Computed values

We ran PBEsol on Mg at the Σ9 (114)[1-10] symmetric tilt grain boundary in fcc Ir (one solute atom per 1.25 nm²) (remark: the same calculation in r2SCAN missed its lab check) and found that its segregation energy from a substitutional site in bulk Ir (negative if bound) (most stable site) is -0.79 eV.

When Si at the Ir(111)/N-terminated wurtzite AlN(000-1) coincidence interface (areal solute density 1/0.77 nm⁻², commensurate 4:3 surface cells, θ = 30°, ε(AlN) = 1%, 1%) is calculated with r2SCAN (remark: not checked against measurements; an idealized interface, with no sites tried inside the AlN), the segregation energy from a substitutional site in bulk Ir (negative if bound) (most stable site) is -1.16 eV.

When Si at the Ir/TaN coincidence phase boundary, (111) plane of Ir against the N-terminated (0001) plane of WC-type TaN (areal solute density 1/1.02 nm⁻², commensurate 16:13 surface cells, θ = 13.9°, ε(TaN) = 2.7%, 2.7%) is calculated with r2SCAN (remark: not checked against measurements; an idealized interface, with no sites tried inside the TaN), the segregation energy from a substitutional site in bulk Ir (negative if bound) (most stable site) is -1.48 eV.